Calculated properties

crystal; space group; case; method; remark; result
3-atom Cu cluster on bare bixbyite In2O3(111); -; lowest flat-lying form; r²SCAN+rVV10; -; "closest Cu···Cu contact within the cluster 2.30 Å; distance to the nearest surface O atom 1.87 Å; Bader charge transfer from the cluster to the support (positive when the cluster loses electrons) 0.68 e; net Hirshfeld spin moment of the cluster 0.0 μ_B; E_adh, frozen free-cluster reference (positive = bound) 4.95 eV"
amorphous HfO2 surface bearing 6.7 OH groups per nm²; -; "reaction C3H9OSi* + H2O → C3H10OSi + OH* at a full inhibitor layer of (diethylamino)trimethylsilane (bound by SiMe3(NEt2) + H* → SiC3H9* + C4H11N; 2.5 per nm²), 1.19 nm² cell, gas at 10 Pa"; transition-state theory on r²SCAN+rVV10; "this method missed its lab check on layers' densities and losses; one patch of a glass that a learned potential made; the loss may only thin the layer"; "log10(r_net / s⁻¹) per site at 150 °C, competing reactions neglected 0.8; log10(r_net / s⁻¹) per site at 250 °C, competing reactions neglected 0.8; log10(r_net / s⁻¹) per site at 350 °C, competing reactions neglected 0.8; log10(r_net / s⁻¹) per site at 450 °C, competing reactions neglected 0.8"
free-standing (112) slab of tetragonal (P42/nmc) ZrO2 with 8 cation layers; -; indexed on a 3.6 × 3.6 × 5.2 Å cell, with 3 HF taken up on each face per 37 Å² cell; r²SCAN+rVV10; "not checked against measurements; it may have no barrier to the lower form; sensitive to the arrangement of H; only metastable"; "absolute vacuum-level difference between the two surfaces 0.01 eV; ionization energy shift with respect to the bare film (referenced to the bulk band edge, average of both faces) 1.73 eV"
wurtzite AlN with Mg on 8.33% of the cation sites and Zr on 8.33% of the cation sites; -; (0001) film at -2% biaxial strain, one quasi-random Al40Mg4Zr4N48 cell; DFT-LDA; the same calculation in r2SCAN+rVV10 missed its lab check; thickness-mode electromechanical coupling coefficient kt² 7.3 %
amorphous indium gallium zinc oxide with an atomic ratio of In:Ga:Zn = 1:1:4; -; "O atom (bonded to 1 In and 3 Zn; 2.70 Å from the defect) at an O vacancy holding one H (charge -1; as H on metal; the missing O was bonded to 1 Ga and 3 Zn; nearest metals Ga at 1.7 Å, Zn at 2.0 Å, Zn at 2.5 Å, Zn at 2.6 Å and Zn at 3.3 Å)"; r2SCAN meta-GGA; "such values missed their lab check; a learned potential made the glass; it may ionize in a larger cell; metals trap two of the electrons, and in HSE06 such forms are almost never as stable as charge +1; includes a lasting rearrangement of the glass"; "NQCC C_Q for ¹⁷O 4.30 MHz; EFG tensor asymmetry 0.83"
one Cu atom on free-standing pristine monolayer 1H-MoTe2; -; -; rev-vdW-DF2 on r²SCAN+rVV10 geometries; "not checked against measurements; a trap on the path costs more to leave"; ΔE‡ for passage through the sheet, relative to the landing site 0.66 eV
adsorbed Ir(C2H4)(acac) on the iridium (111) surface; -; acac: acetylacetonate; rev-vdW-DF2; -; longest C–O bond in the adsorbed species 1.41 Å
HfF4(100) slab; -; reaction Hf* + 4 F* + 2 HI(g) → Hf vacancy + HfF2I2(g) + 2 HF(g) at a top Hf atom (originally bonded to 6 F), 1.52 nm² cell; ωB97M-V//r²SCAN+rVV10; r2SCAN+rVV10 missed its lab check on which materials etch; ΔE_overall per atom removed 4.35 eV
ZrGeSb; P4/nmm; r2SCAN structure; PBEsol + Boltzmann transport with a constant relaxation time; "the same calculation in r2SCAN missed its lab check on Hall coefficients for a constant mean free path; a component's sign depends on the scattering that is assumed; so anisotropic that a polycrystal's value can lie far from the mean"; "ordinary Hall coefficient for B ∥ a and ωcτ ≪ 1 at 295 K (RH < 0 for electrons) -1.24 ×10⁻¹⁰ m³/C; normal Hall coefficient at 295 K in a weak magnetic field parallel to c (negative for n-type conduction) 2.59 ×10⁻¹⁰ m³/C; orientation-averaged normal Hall coefficient at 295 K (low field, negative for n-type conduction) 0.040 ×10⁻¹⁰ m³/C"
the gas-phase reaction (CH3)3CNH2 → CH3C(CH3)NH2 + CH3; -; -; a collision-limit estimate on ωB97M-V//PBE0-D3(BJ) with Lindemann falloff; not checked against measurements; log10 of the upper limit to the rate constant in s⁻¹ at 300 °C in 100 Pa of N2 -11.6
(101) surface of α-cristobalite SiO2 with 4.9 Q³ silanols/nm²; -; "gain peak (mostly the O-H stretch of hydrogen-bonded OH bonded to Si; the 3rd highest in wavenumber of 3 such) in the infrared difference spectrum (after less before, reacting groups only, field normal to the surface, 20 cm-1 line width) of the step O-H* + Si(nPr)(OMe)3 → O-Si(nPr)(OMe)2* + MeOH, 1.6 nm² cell"; r²SCAN+rVV10; "such values missed their lab check in r2SCAN+rVV10; the product may have lower forms"; harmonic normal-mode frequency 3328 cm⁻¹
MoOBr3 adsorbed on the Mo (110) facet; -; -; rev-vdW-DF2; this method missed its lab check on binding energies; "G_ads (harmonic), 10 Pa, 200 °C -4.40 eV; G_ads (harmonic), 10 Pa, 300 °C -4.09 eV; G_ads (harmonic), 10 Pa, 400 °C -3.79 eV"
N2 on Co/Si-terminated CoSi(100) with 9.4 preadsorbed SiCl per nm²; -; 1.17 nm² cell; r²SCAN+rVV10//rev-vdW-DF2; "the same calculation in rev-vdW-DF2 missed its lab check on clean surfaces; the slab's lower magnetic state isn't used; it binds differently on the clean surface"; weakening of adsorption relative to the clean surface (positive if weaker) 1.01 eV
aqueous [TiF(OH)(H2O)4]²⁺; -; octahedral, singlet; ωB97M-V/SMD//B3LYP-D4 with no outer waters; -; "highest occupied orbital eigenvalue εH -12.784 eV; orbital energy of the possibly diffuse LUMO -1.007 eV; continuum-model energy of solvation -1003.4 kJ/mol; dipole moment (origin at the center of mass) 13.27 D"
Cl atom transfer from adsorbed SiH2Cl to the Si-terminated Mo5Si3(110) surface, leaving SiH2*; -; -; RPBE//rev-vdW-DF2; not checked against measurements; energy change of the surface reaction, each species adsorbed on its own 0.03 eV
ZnInGaO4 (indium gallium zinc oxide); R3m; gadolinium at the indium position; DD-RSH-CAM; "the carriers may be the host's own; a charge may not be stable"; maximum stable charge state, q_max 2 e
Ru(CH3NC(CH3)NCH2)* → Ru* + CH3NC(CH3)NCH2* on Ru(0001); -; -; RPBE//rev-vdW-DF2; -; forward barrier Ea,fwd, referenced to the adsorbed reactant 0.81 eV
charge-compensated Y-doped tetragonal Hf0.5Zr0.5O2 (P42/nmc) with Y on 6.25% of cation sites and vacancies on 1.56% of O sites; -; clamped to the polar phase's (001) plane at 0% biaxial strain, in its own lowest orientation, one quasi-random Hf15Zr15Y2O63 cell; DFT-LDA; "not checked against measurements; the tetragonal cell is distorted, and is tetragonal only on average"; "shortest axis of the pseudocubic unit cell 5.012 Å; intermediate pseudocubic lattice parameter 5.043 Å; longest pseudocubic lattice constant 5.207 Å"
Ti-doped tetragonal HfO2 (P42/nmc) with 12.5% of the cation sites substituted; -; clamped to the polar phase's (001) plane at +2% biaxial strain, in its own lowest orientation, one quasi-random Hf28Ti4O64 cell; DFT (PBEsol); "not checked against measurements; the tetragonal cell is distorted, and is tetragonal only on average"; "shortest axis of the pseudocubic unit cell 5.007 Å; intermediate pseudocubic lattice parameter 5.077 Å; longest pseudocubic lattice constant 5.312 Å"
bare Cu(111); -; inhibitor layer of butylsilane (bound by SiH3(nBu) → SiC4H11* + ½ H2), 1.48 nm² cell; optB88-vdW//r²SCAN+rVV10; r2SCAN+rVV10 missed its lab check on layers' densities and losses; "mean reaction energy of the molecules added between 0 and 0.7 per nm² -0.72 eV; mean reaction energy of the molecules added between 0.7 and 1.3 per nm² -0.79 eV; mean reaction energy of the molecules added between 1.3 and 2 per nm² -1.07 eV; mean reaction energy of the molecules added between 2 and 2.7 per nm² -0.85 eV; mean reaction energy of the molecules added between 2.7 and 3.4 per nm² -0.81 eV; mean reaction energy of the molecules added between 3.4 and 4 per nm² -1.09 eV"
yttrium and gallium co-doped monoclinic ZrO2 (P21/c) on 6.25% and 6.25% of cation sites respectively, with 3.12% of O sites vacant for charge compensation; -; stress-free, one quasi-random Zr28Y2Ga2O62 cell; DFT (PBEsol); -; "mean static relative permittivity at constant strain 19.9; minimum principal static dielectric constant (clamped, constant strain) 17.1; middle eigenvalue of the static dielectric tensor at fixed strain 20.5; highest principal component of the static clamped-strain permittivity 22.2"
amorphous indium gallium zinc oxide with an atomic ratio of In:Ga:Zn = 1:4:1; -; "O atom (bonded to 2 Ga and 2 Zn; 3.61 Å from the defect) at interstitial H (charge -1; as a hydroxyl; nearest metals Ga at 2.4 Å, Ga at 2.4 Å, Ga at 2.5 Å, In at 2.7 Å and In at 2.9 Å)"; r2SCAN meta-GGA; "such values missed their lab check; a learned potential made the glass; metals trap two of the electrons, and in HSE06 such forms are almost never as stable as charge +1; includes a lasting rearrangement of the glass"; "NQCC C_Q for ¹⁷O 2.75 MHz; EFG tensor asymmetry 0.62"
the gas-phase dissociative electron attachment e⁻ + SbO2(OH) → SbO(OH)⁻ + O; -; -; CCSD(T)//ωB97X-D3(BJ); not checked against measurements; thermochemical threshold at 0 K 1.05 eV
all-amorphous ZrO2-on-Al2O3 stack; -; "O vacancy (charge +2; 5.2 Å into the amorphous Al2O3 from the interface; nearest its centre are O at 1.5 Å, Al at 1.9 Å and Al at 2.1 Å) in a stack"; PBEsol on HSE06 geometries; "atoms' shifts narrowly missed their lab check; one small model of the interface; includes a wider rearrangement of the stack"; "initial-state O 1s XPS shift produced by the defect at a single atomic site 1.5 Å from its center 1.48 eV; initial-state Al 2p XPS shift produced by the defect at a single atomic site 1.9 Å from its center 0.64 eV; initial-state Al 2p XPS shift produced by the defect at a single atomic site 2.1 Å from its center 0.93 eV; initial-state O 1s XPS shift produced by the defect at a single atomic site 2.4 Å from its center 1.15 eV; initial-state ΔBE(O 1s) due to the defect (single atom, lower ΔBE of 2 site types 2.5 Å from defect center) 0.52 eV; initial-state O 1s BE shift due to the defect for the atom with the higher of 2 distinct values 2.5 Å from its center 1.38 eV"
gas-phase reaction GeMe3(iPr) → GeMe3 + iPr; -; -; PBE0-D3(BJ); -; "reactant Ge-C distance to the leaving group 1.971 Å; total WMBO to the leaving ligand 0.86; relaxed force constant of the dissociating bond 240 N/m; Bader charge of the leaving ligand in the reactant -0.38 e; vertical electronic dissociation energy (unrelaxed fragments) 342 kJ/mol"
clean alpha-Al2O3 (0001); -; ordered monolayer of the phosphonic acid C12H24F3O3P (R-PO(OH)2 → RPO3H* + H*, R = 12,12,12-trifluorododecyl, H* on a surface anion), 2.56 molecules per nm², 1 per cell; BEEF-vdW on rev-vdW-DF2 geometries; "not checked against measurements; protons moved, so the layer isn't quite the equation's product; includes a rearrangement of the surface"; monolayer formation energy per molecule from the uncoated substrate and the vapor (negative values favorable) -4.80 eV
regular Si-O bond near the interface of orthorhombic Hf0.5Zr0.5O2(100) on amorphous SiO2; -; 0.6 Å into the amorphous SiO2 from interface 1, total charge 0, reaction: among the atoms of Si-O + H2O, a step that breaks Hf-O, Hf-O and O-H and forms Hf-O and O-H; HSE06 hybrid DFT; "one path at one site in one model; a more direct path may be much lower; not checked against measurements"; ΔETS vs. neutral site + H2O(g) 1.00 eV
amorphous indium gallium zinc oxide with an atomic ratio of In:Ga:Zn = 3:2:1; -; "O atom (bonded to 1 In and 2 Ga; 3.50 Å from the defect) at interstitial H (charge -1; as H on metal; nearest metals Zn at 1.8 Å, In at 1.9 Å, Ga at 2.9 Å, Zn at 3.1 Å and In at 3.1 Å)"; r2SCAN meta-GGA; "such values missed their lab check; a learned potential made the glass; usually not the lowest form at this charge"; "NQCC C_Q for ¹⁷O -3.64 MHz; EFG tensor asymmetry 0.78"
neutral Ge atom interacting with a neutral Pt atom in vacuum; -; lowest electronic state found, the interaction energy over the bare nuclei's repulsion; scalar-relativistic r²SCAN; not checked against measurements; "screening function at r = 0.35 Å 0.0837; screening function at r = 0.4 Å 0.0655; screening function at r = 0.45 Å 0.0520; screening function at r = 0.5 Å 0.0414; screening function at r = 0.6 Å 0.0260; screening function at r = 0.7 Å 0.0168"
threefold-coordinated N with a dangling bond (bonded to three Ga) near the SiO2/GaN(1-100) interface; -; 0.7 Å into the GaN from interface 2, total charge 0, reaction: N• + H2 → N-H + H; RPBE; "one path at one site in one model; not checked against measurements"; "activation barrier in the forward direction 0.32 eV; reverse barrier 0.53 eV; reaction energy, ΔE -0.21 eV"
the aqueous conversion of [RuO(NH3)(H2O)4]²⁺ (octahedral, triplet) to [Ru(NH3)(OH)2(H2O)3]²⁺ (octahedral, singlet); -; balanced by liquid water; ωB97M-V/SMD//B3LYP-D4 with no outer waters; not checked against measurements; standard-state Gibbs free energy change (25 °C) 27.1 kJ/mol
B1 lutetium monosulfide; -; r2SCAN structure; r²SCAN+SOC; -; "G/A (ballistic) across (001) 0.724 ×10¹⁵ S/m²; G/A (ballistic) across (110) 0.801 ×10¹⁵ S/m²; G/A (ballistic) across (111) 0.832 ×10¹⁵ S/m²"